First-principles data

With SevenNet-l3i5 (machine-learned potential), we obtain for K6O2Te (space group P-31m, trigonal) a V/N of 33 Å³ per atom.
Calculations on CdIr2Sn2 (space group P-3m1) with r²SCAN+D3(BJ)-ATM yield a V/N of 19 Å³ per atom.